1. α-cristobalite SiO2(101) with 4.9 single silanols per nm², band of the O-H stretch of OH bonded to Si (the lower in wavenumber of 2 such; one mode per cell) at the reacting site after the step Y-O-H* + HfCl4 → Y-O-HfCl3* + HCl (earlier: YCp3 binds at O-H and loses Cp as CpH, then H2O replaces the grafted group's Cp with OH, releasing CpH (twice)), 1.6 nm² cell: rev-vdW-DF2 (remark: one OH had gained or lost an atom beforehand, which the equation doesn't show; the product may have lower forms) mean length of the stretching bonds 0.976 Å